First-principles data

* amorphous phase of InGaZnO4 (3 K/ps quench), mean spectrum of 32 random O atoms, defect-free, 1 eV broadening, energy axis calibrated against the measured ZnO peak: r²SCAN with half a core hole (remark: such values missed their lab check; a learned potential made the glass) onset of the O K-edge absorption (where the cross-section reaches 0.25 Mb) 532.05 eV, centroid of the O K-edge absorption (over 528 to 548 eV) 538.83 eV, peak energy of the O K-edge absorption (the only peak) 538.5 eV
* a-InGaZnO (In:Ga:Zn = 1:1:4), O atom (neighbours Ga at 1.82 Å (which has 4 O), Zn at 1.88 Å (4 O), In at 2.21 Å (6 O)), defect-free, melt-quenched sample 2, broadened by 1 eV, energy scale aligned to the experimental peak of ZnO: r²SCAN with half a core hole (remark: such values missed their lab check; a learned potential made the glass) onset of the O K-edge absorption (where the cross-section reaches 0.25 Mb) 532.27 eV, centroid of the O K-edge absorption (over 528 to 548 eV) 538.64 eV, peak energy of the O K-edge absorption (1st of 3 peaks) 534.7 eV, peak energy of the O K-edge absorption (2nd of 3 peaks) 537.4 eV, peak energy of the O K-edge absorption (3rd of 3 peaks) 543.6 eV
* a-InGaZnO (In:Ga:Zn = 1:3:2), O atom (neighbours Ga at 1.80 Å (which has 4 O), Zn at 1.96 Å (4 O), Zn at 2.00 Å (4 O)), defect-free, melt-quenched sample 4, broadened by 1 eV, energy scale aligned to the experimental peak of ZnO: r²SCAN with a full core hole (remark: such values missed their lab check; a learned potential made the glass) onset of the O K-edge absorption (where the cross-section reaches 0.25 Mb) 532.06 eV, centroid of the O K-edge absorption (over 528 to 548 eV) 538.57 eV, peak energy of the O K-edge absorption (1st of 4 peaks) 535.4 eV, peak energy of the O K-edge absorption (2nd of 4 peaks) 539.3 eV, peak energy of the O K-edge absorption (3rd of 4 peaks) 542.0 eV, peak energy of the O K-edge absorption (4th of 4 peaks) 544.9 eV
* a-InGaZnO (In:Ga:Zn = 2:1:2), O atom (neighbours Zn at 1.96 Å (which has 4 O), In at 2.15 Å (5 O), In at 2.16 Å (6 O), In at 2.25 Å (6 O)), defect-free, melt-quenched sample 4, broadened by 1 eV, energy scale aligned to the experimental peak of ZnO: r²SCAN with half a core hole (remark: such values missed their lab check; a learned potential made the glass) onset of the O K-edge absorption (where the cross-section reaches 0.25 Mb) 531.50 eV, centroid of the O K-edge absorption (over 528 to 548 eV) 538.52 eV, peak energy of the O K-edge absorption (1st of 2 peaks) 533.8 eV, peak energy of the O K-edge absorption (2nd of 2 peaks) 538.3 eV
* In2O3 in the amorphous phase, O atom (neighbours In at 2.08 Å (which has 5 O), In at 2.14 Å (5 O), In at 2.23 Å (5 O), In at 2.26 Å (6 O)), defect-free, melt-quenched sample 3, broadened by 1 eV, energy scale aligned to the experimental peak of ZnO: r²SCAN with half a core hole (remark: such values missed their lab check; a learned potential made the glass) onset of the O K-edge absorption (where the cross-section reaches 0.25 Mb) 531.53 eV, centroid of the O K-edge absorption (over 528 to 548 eV) 538.40 eV, peak energy of the O K-edge absorption (1st of 3 peaks) 533.4 eV, peak energy of the O K-edge absorption (2nd of 3 peaks) 540.2 eV, peak energy of the O K-edge absorption (3rd of 3 peaks) 546.2 eV
* amorphous In-Ga-Zn oxide (In:Ga:Zn = 1:3:6), O atom (neighbours Ga at 1.89 Å (which has 5 O), Zn at 1.99 Å (4 O), In at 2.13 Å (6 O), In at 2.48 Å (6 O)), defect-free, quenched sample 4, 1 eV broadening, energy scale calibrated to ZnO's measured peak: LAK with a full core hole on r²SCAN geometries (remark: such values missed their lab check; a learned potential made the glass) onset of the O K-edge absorption (where the cross-section reaches 0.25 Mb) 531.70 eV, centroid of the O K-edge absorption (over 528 to 548 eV) 538.62 eV, peak energy of the O K-edge absorption (1st of 3 peaks) 533.8 eV, peak energy of the O K-edge absorption (2nd of 3 peaks) 537.5 eV, peak energy of the O K-edge absorption (3rd of 3 peaks) 540.9 eV
* amorphous ternary oxide containing indium and zinc in a mole ratio of 1 to 3, O atom (neighbours Zn at 1.88 Å (which has 4 O), Zn at 2.07 Å (5 O), Zn at 2.14 Å (4 O), In at 2.22 Å (5 O)), defect-free, melt-quenched sample 1, broadened by 1 eV, energy scale aligned to the experimental peak of ZnO: r²SCAN with half a core hole (remark: such values missed their lab check; a learned potential made the glass) onset of the O K-edge absorption (where the cross-section reaches 0.25 Mb) 531.01 eV, centroid of the O K-edge absorption (over 528 to 548 eV) 538.54 eV, peak energy of the O K-edge absorption (1st of 4 peaks) 533.3 eV, peak energy of the O K-edge absorption (2nd of 4 peaks) 538.1 eV, peak energy of the O K-edge absorption (3rd of 4 peaks) 540.6 eV, peak energy of the O K-edge absorption (4th of 4 peaks) 542.1 eV
* a-InGaZnO (In:Ga:Zn = 4:2:3), O atom (neighbours In at 2.01 Å (which has 4 O), In at 2.17 Å (6 O), In at 2.30 Å (6 O), Zn at 2.32 Å (5 O); 2.28 Å from the defect) at an O vacancy (charge +2; the missing O was bonded to 2 In and 1 Zn; nearest metals Zn at 2.0 Å, In at 2.4 Å, In at 2.6 Å, In at 3.1 Å and Zn at 3.1 Å), 1 eV line broadening, absolute energy scale set by the measured peak of ZnO: LAK with a full core hole on r²SCAN geometries (remark: such values missed their lab check; a learned potential made the glass) onset of the O K-edge absorption (where the cross-section reaches 0.25 Mb) 530.43 eV, centroid of the O K-edge absorption (over 528 to 548 eV) 538.09 eV, peak energy of the O K-edge absorption (1st of 3 peaks) 533.7 eV, peak energy of the O K-edge absorption (2nd of 3 peaks) 537.2 eV, peak energy of the O K-edge absorption (3rd of 3 peaks) 541.0 eV
* a-InGaZnO (In:Ga:Zn = 10:1:1), O atom (neighbours In at 2.06 Å (which has 5 O), In at 2.09 Å (6 O), In at 2.10 Å (5 O)), defect-free, melt-quenched sample 1, broadened by 1 eV, energy scale aligned to the experimental peak of ZnO: r²SCAN with half a core hole (remark: such values missed their lab check; a learned potential made the glass) onset of the O K-edge absorption (where the cross-section reaches 0.25 Mb) 531.25 eV, centroid of the O K-edge absorption (over 528 to 548 eV) 538.28 eV, peak energy of the O K-edge absorption (1st of 4 peaks) 533.4 eV, peak energy of the O K-edge absorption (2nd of 4 peaks) 535.5 eV, peak energy of the O K-edge absorption (3rd of 4 peaks) 539.7 eV, peak energy of the O K-edge absorption (4th of 4 peaks) 543.6 eV